Computed values

When the (11-20) surface of Ti4C2SSe (P-6m2) (6.4 Å film) is calculated with GGA-PBEsol, the surface formation energy is 2.36 J/m2.

When a (100) slab of In2GaAlTe4 (I-42m) (16.6 Å slab) is calculated with GGA-PBEsol (remark: doubtful: the cells may differ in a second way, such as a distortion that only some of them made, so their differences needn't come from the stated change), the valence band maximum below the vacuum level is 4.93 eV.

When a neutral S vacancy (site 5 of 5) in Hf2Zr2TaS10 (P-3m1) (45-atom cell) is calculated with r2SCAN+D3(BJ), the mean radial displacement of the defect's first coordination shell (positive outward) is 0.303 Å and the largest host-atom relaxation distance is 0.321 Å.

We ran DFT-LDA on Ta3GaN (Cmcm) (remark: doubtful: it includes the strain energy of another functional's geometry) and found that its E_form is -0.82 eV/atom.

When Y2ScIrGa3Ge2 (Amm2) is calculated with GGA-PBEsol, the N(E) within ~0.4 eV of EF is 0.302 states/eV per atom, the Voigt–Reuss–Hill shear modulus is 68.91 GPa, the Young's modulus E in the Hill approximation is 169.8 GPa, the ν (Hill average) is 0.232, the polycrystalline P-wave velocity is 5.062 km s⁻¹ and the vt (polycrystal) is 2.989 km s⁻¹.

When YSc2ZrSb2 (I4mm) is calculated with HSE, the N(E) within ~0.4 eV of EF is 0.602 states/eV per atom.

We ran r²SCAN on Zr2Ag3PdSn2 (Pn-3m) and found that its V/N is 19.1 A^3/atom.

We ran r²SCAN on a (001) slab of Sc2ZnN (Cmcm) (4.4 Å slab) and found that its surface formation energy is 1.42 J/m2.

When a (100) slab of TaAsO5 (P4/n) (10.0 Å slab) is calculated with HSE, the valence band maximum below the vacuum level is 8.77 eV.

When a neutral titanium-on-magnesium antisite defect in MgAg2TiSe4 (I-4) (32 atoms per supercell) is calculated with r²SCAN, the net spin magnetic moment per cell is 2 μ_B and the largest atomic spin magnetic moment is 1.345 μ_B.

When HoVO4 (holmium orthovanadate) (I4_1/amd) is calculated with r2SCAN-L, the largest atomic spin magnetic moment is 3.830 μ_B.

When VCr7Fe (Fmm2) is calculated with MACE-MPA-0 (machine-learned potential), the V/N is 11.9 A^3/atom.